Simulation summary

1. OH-functionalized amorphous SiO2 at 4.1 OH/nm², etch step (*O)3Si(OH) + H2O(g) + H2O(g) → (*O)2Si(OH)2 + *OH + H2O(g) (H2O breaking the Si-O back bond, with a second H2O as the proton's relay), Si center with Si-O distances of 1.60, 1.63, 1.64 and 1.64 Å before reaction, 1.64 Å bond cleaved, 1.45 nm² simulation cell: HSE06-D3(BJ)//r²SCAN+rVV10 (remark: one patch of a glass that a learned potential made; one site of one small amorphous model; the surface is metastable, as it has a lower form) lowest unoccupied level of the slab (after the step, with any gaseous product gone, relative to vacuum) -1.85 eV
2. InGaZnO4 (amorphous), O atom (bonded to 2 Ga and 1 Zn; 2.92 Å from the defect) at an O vacancy holding two H (charge 0; as two H on metals; the missing O was bonded to 2 Ga and 1 Zn; nearest metals Ga at 1.7 Å, Ga at 1.9 Å, Zn at 2.0 Å, Zn at 3.8 Å and In at 3.9 Å): HSE06 on r²SCAN geometries (remark: such values missed their lab check; a learned potential made the glass) quadrupole coupling C_Q of ¹⁷O 5.01 MHz
3. clean α-Al2O3(0001) surface, surface Al atom (bonded to 6 O; 0.7 Å below the adsorbate-free surface's top heavy atom) beside reacted SiMeCl3 (split into CH3Cl2Si (on Al and O) and Cl (on Al)), surface concentration Γ = 0.73 nm⁻²: r²SCAN ΔSCF on r²SCAN+rVV10 geometries (remark: its lab check passed, but had no case like this; its calibration, in a metal, may not carry over; other products may be lower) core-level Al 2p3/2 binding energy (from the vacuum level of the adsorbate-free surface, calibrated to one measured line) 78.83 eV
4. amorphous HfO2 with 6.7 OH per nm², reaction C4H4N* + H2O → pyrrole + OH* at a full inhibitor layer of pyrrole (bound by pyrrole + OH* → C4H4N* + H2O; 3.3 per nm²), 1.19 nm² cell, gas at 10 Pa: transition-state theory on r²SCAN+rVV10 (remark: this method missed its lab check on layers' densities and losses; a higher saddle may lie on the way; one patch of a glass that a learned potential made) Arrhenius activation energy of the reaction from the adsorbed state (250 °C) 0.61 eV, log10 of the prefactor of the reaction from the adsorbed state in s⁻¹ (250 °C) 12.1, log10 of the rate constant of the reaction from the adsorbed state in s⁻¹ (250 °C) 6.1, log10 of the reverse rate constant in s⁻¹ (250 °C) 4.7, log10 of the reaction probability per collision (250 °C) -0.7